According to DD-r2SCAN, a nearest-neighbor Ti(Si)–O(C) pair in 4H-silicon carbide (in its lowest form at each charge) (remark: not checked against measurements) has a relaxation volume (charge +1, Fermi level at the valence band top) of 3.9 Å³, a relaxation volume (charge +1, Fermi level at the conduction band bottom) of 4.3 Å³, a slope of the formation energy with tensile biaxial strain in the (001) plane (charge +1, Fermi level at the valence band top) of -217 meV/%, a slope of the formation energy with tensile strain under uniaxial stress along [100] (charge +1, Fermi level at the valence band top, minimum over orientations) of -100 meV/% and a slope of the formation energy with tensile strain under uniaxial stress along [100] (charge +1, Fermi level at the valence band top, maximum over orientations) of -60 meV/%. At the DD-r2SCAN level, a nearest-neighbor Ta(Hf)–In(Hf) pair in monoclinic hafnium oxide (in its lowest form at each charge) (remark: not checked against measurements) shows a relaxation volume (charge -1, Fermi level at the valence band top) of 3.0 Å³ and a relaxation volume (charge -1, Fermi level at the conduction band bottom) of 1.8 Å³.